Computed values

- lithium lead iodide (LiPbI3) (space group No. 148), ion: I, by: vacancy, directions: 1: r²SCAN+rVV10 (on a learned potential's structures, which DFT didn't relax again where its forces were small, with any size correction from that potential's own relaxations) Em(V_I) along the lowest-barrier path 0.408 eV